Simulation summary

DFT-PBEsol gives Al-Li divacancy in Al3Li (Pm-3m) (remark: not checked against measurements; its lowest form is 2 × Li vacancy plus Li on Al's site) a binding energy (positive if they attract) (2 × Li vacancy and Li on Al's site) of -0.02 eV.

rev-vdW-DF2 predicts that Cl on N's site beside a vacancy of N in free-standing monolayer h-BN (remark: not checked against measurements) has a binding energy (positive if they attract) (between neutral defects) of 2.00 eV.